PBEsol gives interstitial N at the Σ7 (321)[-111] symmetric tilt grain boundary in CsCl-type RuAl (one solute atom per 1.00 nm²) (remark: not checked against measurements) a segregation energy from an interstitial site in bulk RuAl (negative if bound) (most stable site) of -0.79 eV. harmonic transition-state theory on r²SCAN+rVV10//rev-vdW-DF2 gives the TiCl* → Ti* + Cl* step on the mixed N–Ti-terminated TiN(100) slab (remark: the same calculation in rev-vdW-DF2 missed its lab check on barriers) a log10 of the forward rate constant in s⁻¹ (200 °C) of -1.0, a log10 of the forward rate constant in s⁻¹ (300 °C) of 1.5, a log10 of the forward rate constant in s⁻¹ (400 °C) of 3.2 and a log10 of the backward rate constant in s⁻¹ (300 °C, per site at unit coverages) of 13.1. HSE06 predicts that interstitial carbon (C_i) in monoclinic ZrO2 (P21/c) (charge -1, spin 1/2, about C1 symmetry, nucleus: O with 3 Zr at 2.06 to 2.10 Å, 3.58 Å from the atom with the most spin) (remark: this charge is never the stable one) has an isotropic ¹⁷O hyperfine coupling a of -4.58 MHz, an axial ¹⁷O hyperfine coupling b (A∥ = a + 2b) of -2.90 MHz, a quadrupole coupling eQVzz/h of ¹⁷O of -1.06 MHz, a field-gradient asymmetry η of 0.51, a net spin on the atom (in its Voronoi cell) of 0.018 electrons and a net s spin on the atom (in its PAW sphere) of 0.001 electrons. scalar-relativistic MP2 predicts that an isolated pair of neutral O and Te atoms (lowest electronic state found, head-on collision, by centre-of-mass energy) (remark: not checked against measurements) has a distance of closest approach (at 1000 eV) of 0.4729 Å and a distance of closest approach (at 3000 eV) of 0.3053 Å. HSE06 (relaxed in HSE06) gives an interstitial O2 molecule in amorphous InGaZnO4 of low density (4.75 g/cm³) (at a site beside a void where it rests at charge 0 as a triplet O2 molecule, with O bonded to no metal, and O bonded to no metal, Fermi level at the conduction band minimum, against O2 gas) (remark: a learned potential made the glass; not checked against measurements, and a related check on crystals missed; without dispersion; one site in one model; includes a lasting rearrangement of the glass) a formation energy (charge -2) of -0.48 eV. HSE06-D3//r²SCAN+rVV10 gives HfF4 adsorbed on dried amorphous SiO2, with strained, exposed Si and 1.4 free OH per nm² (coverage 0.69 per nm², reacted: split into HfF2 (on O) and 2 × F (on Si), 2 Hf-F bonds opened) (remark: the same calculation in r2SCAN+rVV10 missed its lab check; one small patch, and a learned potential made the glass; the surface is metastable, as it has a lower form; other products may be lower) a reactive adsorption energy from the gas (negative if exothermic) of -4.67 eV. ωB97M-V//PBE0-D3(BJ) predicts that the gas-phase reaction Cr(CO)5(NMe3) → Cr(CO)4(NMe3) + CO (remark: this method missed its lab check) has a bond dissociation enthalpy at 298 K of 134.0 kJ/mol, a Gibbs energy of reaction at 298 K and 1 bar of 80 kJ/mol, a Gibbs energy of reaction at 500 K and 1 bar of 42 kJ/mol and a Gibbs energy of reaction at 700 K and 1 bar of 5 kJ/mol. rev-vdW-DF2//r²SCAN+rVV10 gives the etch step HF(g) → F (on 2 Cu) + H (on 2 Cu) (HF breaking its H-F bond) on bare Cu(100) (1.01 nm² cell) (remark: not checked against measurements) an adsorption energy before reaction (negative if bound) of -0.15 eV and a reaction energy (from the separated reactants to the product) of -0.35 eV.